| compound | space group | case | functional | remark | result |
|---|---|---|---|---|---|
| Ni5GeSi | P4/mmm | In substituting for Ge, 1 in 4 | PET-OMAD-S (machine-learned potential) | - | substitution energy 0.98 eV |
| Sr2SnO4 | P42/ncm | Cr substituting for Sn, 1 in 4 | GGA-PBEsol | - | substitution energy -0.34 eV |
| CaPdNiP2 | - | thin film exposing the (100) face, thickness ~8 Å, Ba replacing the outermost Ca atoms | r²SCAN | - | work function 2.95 eV |
| Ti4CuAl3 | R3m | (11-20) surface, 5.7 Å film | GGA-PBEsol | doubtful: the cells may differ in a second way, such as a distortion that only some of them made, so their differences needn't come from the stated change | density of states within about 0.2 eV of the Fermi level 0.905 states/eV per atom |
| Y2PTe | R3m | - | HSE | - | bulk modulus 77 GPa |
| MoPAs | C2/m | selenium substitutional on phosphorus, 1 out of 12 | GGA-PBEsol | - | density of states within about 0.4 eV of the Fermi level 0.331 states/eV per atom |
| In4AlAs3Sb2 | P1 | - | r²SCAN | - | lattice constant a 4.369 Å; lattice constant b 6.186 Å; lattice constant c 11.64 Å |
| monoclinic As2Te3 | - | yttrium substitutional on tellurium (site 3 of 3), 1 out of 18 | vdW-DF2 | doubtful: it includes the strain energy of another functional's geometry | substitution energy -2.09 eV |
| BaLaAgS3 | C2/m | neutral barium antisite on the lanthanum site, relative to the pure elements, supercell of 36 atoms | MS1 | doubtful: it includes the strain energy of another functional's geometry | formation energy 2.06 eV |
| HfPt4S4Se6 | C2/m | neutral S vacancy (next to 2 Hf and 1 Pt), 30-atom cell, from the pure elements | HSE06+D3(BJ) | doubtful: it includes the strain energy of another functional's geometry | formation energy 2.84 eV |
| CoCuSnBi | P3m1 | (11-20) facet, 6.1 Å thick film | GGA-PBEsol | - | theoretical band gap 0.00 eV |
| Sc2InSe | P63/mmc | (11-20) surface, 7.3 Å film | HSE | - | work function 3.06 eV |
| Ti4Co3 | R-3 | Hf substituting for Ti (next to 7 Co and 7 Ti), 1 in 16 | BEEF-vdW | - | density of states within about 0.4 eV of the Fermi level 1.179 states/eV per atom; spin polarisation near the Fermi level 16.16 %; net spin moment of the cell 6.873 μB; largest spin moment on one atom 0.800 μB |
| Mg3Rh2Zn4 | C2/m | (100) facet, 4.2 Å thick film | HSE | - | theoretical band gap 0.00 eV |
| CsAcS2 | R3m | neutral actinium antisite on the cesium site, cell size N_atoms = 28 | HSE | doubtful: the moment doesn't fit the electron count, so bands are partly filled on this k-mesh | theoretical widest gap near the Fermi level 3.009 eV; theoretical gap between filled and empty levels 0.000 eV; net spin moment of the cell 1.25 μB; largest spin moment on one atom 0.270 μB |
| CdAt2 | P-3m1 | sheet, 3 layers | r2SCAN+D3(BJ) | - | ionization energy 5.99 eV |
| HNiOCl | P63mc | (11-20) facet, 6.6 Å thick film | HSE | - | distance between the film's outermost nuclei 5.743 Å; shortest distance between two atoms 0.961 Å |
| Al2Si2S3O3 | P1 | - | GGA-PBEsol | doubtful: the cell and its end members may not have kept one structure | energy of mixing from AlSiO3 and AlSiS3 in the P-31m structure 98.65 meV/atom |
| Rb2TeSe2 | Cc | neutral selenium antisite on the tellurium site, relative to the pure elements, supercell of 30 atoms | GGA-PBEsol | - | formation energy 0.14 eV |
| Ti3Nb2CN4 | I4mm | neutral Ti-on-Nb antisite (next to 1 C and 5 N), 50-atom cell, from the pure elements | HSE | doubtful: it includes the strain energy of another functional's geometry | formation energy -1.41 eV |
| Cs3KCl4 | Cmmm | neutral Cs-on-K antisite, 32-atom cell, from the pure elements | HSE | doubtful: it includes the strain energy of another functional's geometry | formation energy -0.09 eV |
| Ga4AlAs4Sb | R3m | neutral gallium vacancy (site 1 of 4), relative to the pure elements, supercell of 30 atoms | LDA | doubtful: it includes the strain energy of another functional's geometry | formation energy 3.00 eV |
| MgInCl3 | Pm-3m | selenium substitutional on chlorine, 1 out of 24 | HSE | doubtful: the cell's symmetry or starting geometry may have kept it from a lower structure | theoretical widest gap near the Fermi level 3.392 eV; theoretical gap between filled and empty levels 0.000 eV |
| LiNbOsSn | F-43m | - | vdW-DF3-opt1 | - | electron effective mass 0.37 electron masses |
| Rb4K4Ag4As3P | Cm | - | GGA-PBEsol | - | electron effective mass 0.40 electron masses |
| BaPd2GeAs | I4/mmm | (100) surface, 4.4 Å film | GGA-PBEsol | - | surface energy 1.07 J/m² |
| YSc4Pd5 | P4/mmm | - | PET-OMAD-S (machine-learned potential) | - | formation energy -0.89 eV per atom |
| CuInBrI3 | P1 | gallium substitutional on indium, 1 out of 5 | r²SCAN | - | substitution energy 0.14 eV |
| ScZrTi2P2 | I4mm | (100) facet, 5.5 Å thick film | r²SCAN | - | density of states within about 0.2 eV of the Fermi level 1.223 states/eV per atom |
| Cu3InSe4 | I-42m | (100) surface, 8.4 Å film | GGA-PBEsol | - | density of states within about 0.2 eV of the Fermi level 0.588 states/eV per atom |
| LaPtAlO6 | P312 | - | BEEF-vdW | - | density of states within about 0.4 eV of the Fermi level 0.666 states/eV per atom |
| Mg2SnSiP4 | I-4 | Ge substituting for Sn, 1 in 8 | GW (G0W0 from PBEsol) | - | theoretical widest gap near the Fermi level 2.112 eV; theoretical gap between filled and empty levels 2.112 eV |